Compound & Space group & System & Method & Result \\
\hline
(110)-oriented chalcopyrite SnBeP2 surface & - & film 5.7 angstroms in thickness & GGA-PBEsol & conduction band minimum below the vacuum level 5.16 eV \\
CdY2S4 & I41/amd & Bi at the Cd position (Bi_Cd), 1/4 substitution & r²SCAN & length of lattice vector a 8.019 Å; cell parameter along the c axis 11.29 Å; mean distance between the dopant and its 4 nearest neighbours 2.697 Å; relative change in mean atomic volume 1.987 % \\
AlGa2In5Sb8 & Amm2 & neutral interstitial Li atom (Li_i), 32-atom simulation cell, with respect to the elemental phases & MACE-MPA-0+D3(BJ) (machine-learned potential) & formation energy E_f -0.39 eV \\
(100)-oriented tetragonal germanium oxide surface & - & film 6.6 angstroms in thickness & HSE06 & ionization potential (IP) 9.70 eV \\